PBEsol gives In3AlAs4 (Cm) (-1.5% biaxial strain in the (001) plane) an a of 13.79 Å, a lattice parameter b of 4.165 Å, a c-axis length of 7.397 Å, a crystallographic density D<sub>x</sub> of 5.314 g/cm³, an average nearest-neighbour interatomic distance of 2.528 Å and a shortest In–X distance (X in the first shell) of 2.593 Å.
PBEsol gives BaO<sub>6</sub>Sc<sub>2</sub>Sn (#155) (at 4 GPa) an a of 5.629 Å, a c-axis length of 14.07 Å, a crystallographic density D<sub>x</sub> of 5.703 g/cm³, an average nearest-neighbour interatomic distance of 2.041 Å, a shortest O–X distance (X in the first shell) of 1.989 Å and a maximum first-shell bond length around oxygen of 2.203 Å.
PBE+D3(BJ) gives SSeW (#164) (-1% uniaxial strain along [11-20]) an a of 3.212 Å, a c-axis length of 12.49 Å, a crystallographic density D<sub>x</sub> of 8.828 g/cm³, an average nearest-neighbour interatomic distance of 2.447 Å, a shortest W–X distance (X in the first shell) of 2.408 Å and a maximum first-shell bond length around tungsten of 2.534 Å.
LDA gives BaPbZr2O6 (P4/mmm) (-1.5% uniaxial strain along [110]) an a of 4.122 Å, a c-axis length of 8.290 Å, a crystallographic density D<sub>x</sub> of 7.347 g/cm³, an average nearest-neighbour interatomic distance of 2.226 Å, a shortest Zr–X distance (X in the first shell) of 2.051 Å and a maximum first-shell bond length around zirconium of 2.094 Å.